First-principles data

Compound, Space group, System, Theory, Result
alumotantite (aluminum tantalate), -, Ga_{Al} center, "the study of a defect (r²SCAN, against HSE06's band edges, with one trapped carrier's self-interaction removed)", "defect's formation energy in mid-gap, under the growth that favours it 0.30 eV; defect's formation energy in mid-gap on its cheapest site, under the growth that favours it 0.30 eV"
Al₂GeTe, No. 122, Bi_{Te} center, "the study of a defect (r²SCAN+rVV10, against HSE06's band edges)", "defect's formation energy in mid-gap, under the growth that favours it 0.45 eV"
Sr2Zr7O16, R-3, interstitial Se, "the study of a defect (r²SCAN, against HSE06's band edges)", "defect's formation energy in mid-gap, under the growth that favours it 4.98 eV; interstitial's formation energy in mid-gap, from its element 4.98 eV"
Ga₇InSb₈, No. 216, Ni_{Ga} center, "the study of a defect (r²SCAN+rVV10, against HSE06's band edges)", "defect's formation energy in mid-gap, under the growth that favours it 1.30 eV; defect's formation energy in mid-gap on its cheapest site, under the growth that favours it 1.30 eV"
PtSi₆₄, No. 166, Coᵢ center, "the study of a defect (r²SCAN, against HSE06's band edges)", "defect's formation energy in mid-gap, under the growth that favours it 2.41 eV; interstitial's formation energy in mid-gap, from its element 1.17 eV"
CuZn2GaTe4, I-42m, Sb on Te's site, "the study of a defect (r²SCAN, against HSE06's band edges)", "defect's formation energy in mid-gap, under the growth that favours it 0.51 eV"
PdSi64, P-43m, interstitial Co, "the study of a defect (r²SCAN, against HSE06's band edges)", "defect's formation energy in mid-gap, under the growth that favours it 2.41 eV; interstitial's formation energy in mid-gap, from its element 1.20 eV"
Pb3ZrTi2O9, Pmm2, Cu on Pb's site, "the study of a defect (r²SCAN, against HSE06's band edges)", "defect's formation energy in mid-gap, under the growth that favours it 0.97 eV"
dimagnesium carbide, No. 225, Siᵢ center, "the study of a defect (r²SCAN, against HSE06's band edges)", "defect's formation energy in mid-gap, under the growth that favours it 4.09 eV; interstitial's formation energy in mid-gap, from its element 3.48 eV"
m-hafnium oxide, -, Coᵢ center, "the study of a defect (r²SCAN, against HSE06's band edges)", "defect's formation energy in mid-gap, under the growth that favours it 2.38 eV; interstitial's formation energy in mid-gap, from its element 2.38 eV"
strontium nitride, No. 206, Ge_{N} center, "the study of a defect (r²SCAN+rVV10, against HSE06's band edges)", "defect's formation energy in mid-gap, under the growth that favours it 3.36 eV"
MgP₂, No. 33, W_{P} center, "the study of a defect (r²SCAN, against HSE06's band edges)", "defect's formation energy in mid-gap, under the growth that favours it 5.82 eV; defect's formation energy in mid-gap on its cheapest site, under the growth that favours it 5.82 eV"
Sb4Se3S3, Pmc21, P on Se's site, "the study of a defect (r²SCAN+rVV10, against HSE06's band edges)", "defect's formation energy in mid-gap, under the growth that favours it 0.64 eV"
tin disulfide, No. 227, Agᵢ center, "the study of a defect (r²SCAN, against HSE06's band edges)", "defect's formation energy in mid-gap, under the growth that favours it -0.64 eV; interstitial's formation energy in mid-gap, from its element -0.64 eV"
Tl5Re6Se8Cl7, R3c, As on Se's site, "the study of a defect (r²SCAN+rVV10, against HSE06's band edges)", "defect's formation energy in mid-gap, under the growth that favours it 0.50 eV"
BiGa₂P, No. 122, Si_{P} center, "the study of a defect (r²SCAN, against HSE06's band edges)", "defect's formation energy in mid-gap, under the growth that favours it 0.23 eV"
AgHg2AlS4, I-42m, Al vacancy, "the study of a defect (r²SCAN, against HSE06's band edges)", "defect's formation energy in mid-gap, under the growth that favours it 1.72 eV"
Bi₄Te₃Se₃, No. 160, Feᵢ center, "the study of a defect (r²SCAN+rVV10, against HSE06's band edges)", "defect's formation energy in mid-gap, under the growth that favours it 0.58 eV; interstitial's formation energy in mid-gap, from its element 0.55 eV"
diamond (carbon), -, Cd_{C} center, "the study of a defect (r²SCAN, against HSE06's band edges)", "defect's formation energy in mid-gap, under the growth that favours it 16.02 eV"
cubic indium phosphide, No. 216, Cᵢ center, "the study of a defect (r²SCAN, against HSE06's band edges)", "defect's formation energy in mid-gap, under the growth that favours it 4.84 eV; interstitial's formation energy in mid-gap, from its element 4.84 eV"
3C-silicon carbide, No. 216, Cr_{Si} center, "the study of a defect (r²SCAN, against HSE06's band edges)", "defect's formation energy in mid-gap, under the growth that favours it 1.81 eV"
SnGeTe₂, No. 6, P_{Te} center, "the study of a defect (r²SCAN+rVV10, against HSE06's band edges)", "defect's formation energy in mid-gap, under the growth that favours it 0.22 eV"
Zn₂CdMgSe₄, No. 121, Alᵢ center, "the study of a defect (r²SCAN+rVV10, against HSE06's band edges)", "defect's formation energy in mid-gap, under the growth that favours it 2.16 eV; interstitial's formation energy in mid-gap, from its element 1.72 eV"
α-mercury sulfide, -, Cu_{Hg} center, "the study of a defect (r²SCAN+rVV10, against HSE06's band edges)", "defect's formation energy in mid-gap, under the growth that favours it 0.79 eV"
antimony telluride, No. 166, Sn_{Sb} center, "the study of a defect (r²SCAN+rVV10, against HSE06's band edges)", "defect's formation energy in mid-gap, under the growth that favours it -0.23 eV; defect's formation energy in mid-gap on its cheapest site, under the growth that favours it -0.23 eV"
ZnAg₂GeTe₄, No. 82, In_{Ge} center, "the study of a defect (r²SCAN+rVV10, against HSE06's band edges)", "defect's formation energy in mid-gap, under the growth that favours it 0.33 eV"
GaIn₃Sb₄, No. 121, Pᵢ center, "the study of a defect (r²SCAN+rVV10, against HSE06's band edges)", "defect's formation energy in mid-gap, under the growth that favours it 2.73 eV; interstitial's formation energy in mid-gap, from its element 2.11 eV"
TiHf₃O₈, No. 121, Sb_{Ti} center, "the study of a defect (r²SCAN, against HSE06's band edges)", "defect's formation energy in mid-gap, under the growth that favours it 0.02 eV"
GeAs₂Se₄, No. 166, vanadium-for-As substitution, "the study of a defect (r²SCAN+rVV10, against HSE06's band edges)", "defect's formation energy in mid-gap, under the growth that favours it -0.43 eV; defect's formation energy in mid-gap on its cheapest site, under the growth that favours it -0.43 eV"
Hf3ZrO8, P-1, interstitial S, "the study of a defect (r²SCAN, against HSE06's band edges)", "defect's formation energy in mid-gap, under the growth that favours it 4.67 eV; interstitial's formation energy in mid-gap, from its element 4.67 eV"
Ge₂SiSe₆, No. 15, Fe_{Si} center, "the study of a defect (r²SCAN+rVV10, against HSE06's band edges)", "defect's formation energy in mid-gap, under the growth that favours it 0.59 eV; defect's formation energy in mid-gap on its cheapest site, under the growth that favours it 0.59 eV"
sulvanite (VCu₃S₄), -, Vac_{Cu} center, "the study of a defect (r²SCAN, against HSE06's band edges)", "defect's formation energy in mid-gap, under the growth that favours it 0.27 eV"